Compound & Space group & System & Theory & Remark & Ionization energy [eV] \\
\hline
Sn2NiF6 & - & sheet & N12 & - & 6.76 \\
monoclinic RbSbO$_2$ & No. 15 & (001) facet, film 7.0 angstroms in thickness & HSE06 & - & 4.94 \\
LaFI2 & P63/mmc & sheet, 2 layers & rev-vdW-DF2 & - & 6.57 \\
monoclinic Ba$_3$MoO$_6$ & No. 12 & (010) facet, film 9.1 angstroms in thickness & r2SCAN & doubtful: the cells may differ in a second way, such as a distortion that only some of them made, so their differences needn't come from the stated change & 4.85 \\
orthorhombic ordered Ge$_{0.75}$Si$_{0.25}$ & No. 25 & (010) facet, 13.0 Å film with H-terminated surfaces & HSE12s & - & 4.58 \\
hexagonal NaICl$_2$ & No. 194 & (10-10) facet, film 7.6 angstroms in thickness & PBEsol & - & 6.08 \\
rhombohedral CsO$_3$Cl & No. 160 & (11-20) facet, film 6.3 angstroms in thickness & AM05 & - & 6.17 \\
CsNa2H2F & Immm & (010) surface, 11.5 Å film & HSE06 & - & 4.47 \\
TiBr2 & C2/m & sheet, 3 layers & r2SCAN+rVV10+SOC & - & 4.48 \\
In2HfO5 & - & (001) film, about 11 Å thick (on the ordered crystal's own axes), with Sc for the outermost In & HSE06 & - & 6.27 \\
CdI$_2$ & - & Zn atom occupying a Cd lattice site in a sheet, 1/16 substitution & AM05 & - & 6.19 \\
tetragonal Li$_2$BaSiTe$_4$ & No. 121 & (100) facet, film 11.2 angstroms in thickness & HSE06 & - & 5.97 \\
rhombohedral NaScS$_2$ & No. 166 & (11-20) facet, film 7.4 angstroms in thickness & HISS & - & 6.18 \\
OsTlO3 & R-3 & (11-20) surface, 10.7 Å film & PBEsol & - & 4.20 \\
BaSrCa2Sb2O & I4mm & (100) surface, 4.8 Å film & HISS & - & 2.68 \\
triclinic NaPSe$_3$ & No. 2 & (100) facet, film 17.6 angstroms in thickness & r2SCAN & - & 5.80 \\
monoclinic Cs$_2$WO$_2$F$_4$ & No. 12 & (010) facet, film 6.1 angstroms in thickness & HISS & - & 7.19 \\
Ba2FeBiO6 & Fm-3m & (110) surface, 8.7 Å film & HSE06 & not the ground state & 5.76 \\
orthorhombic CsO & No. 64 & (110) facet, film 8.0 angstroms in thickness & r2SCAN & - & 2.02 \\
orthorhombic Li$_2$TlCl$_3$ & No. 71 & (010) facet, film 10.2 angstroms in thickness & LDA & - & 6.92 \\
MgZn3O4 & Cmcm & (110) surface, 11.0 Å film & r2SCAN+rVV10 & - & 5.51 \\
Lu2ZrO5 & Cmcm & (110) surface, 7.6 Å film & TASK & - & 5.53 \\
rhombohedral ordered AlP$_{0.2}$As$_{0.2}$Sb$_{0.6}$ & No. 160 & (11-20) facet, film 6.3 angstroms in thickness & LDA & - & 5.12 \\
monoclinic BiSbSTe$_2$ & No. 8 & sheet, layer count 2 & rSCAN & doubtful & 4.64 \\
monoclinic KAuCl2 & C2/m & (1 0 0) surface, 4.1 Å film & HISS+SOC & - & 7.24 \\
CoC4N2H4Cl2 & - & P substituting for C in a sheet, 1 in 8 & r2SCAN & doubtful: the run may have ended in a false, metastable or unconverged electronic or spin state & 5.20 \\
monoclinic Bi$_2$Si$_2$O$_7$ & No. 12 & (110) facet, film 11.1 angstroms in thickness & r2SCAN & - & 6.46 \\
tetragonal Si$_7$C & No. 121 & (100) facet, film 10.3 angstroms in thickness & TASK & - & 4.81 \\
wolframite-type GaNbO$_4$ & - & (010) facet, film 5.6 angstroms in thickness & r2SCAN+D3(BJ)-ATM & doubtful: the cells may differ in a second way, such as a distortion that only some of them made, so their differences needn't come from the stated change & 7.83 \\
rhombohedral Bi$_2$S$_2$Te & No. 166 & sheet, 1 layer thick & r2SCAN+rVV10 & - & 6.50 \\
Zr2TiS4Se2 & Cm & sheet, 1 layer & HSE06+D3(BJ) & doubtful & 6.39 \\
cubic Rb$_2$KRhF$_6$ & No. 225 & (110) facet, film 9.4 angstroms in thickness & HSE06 & - & 6.10 \\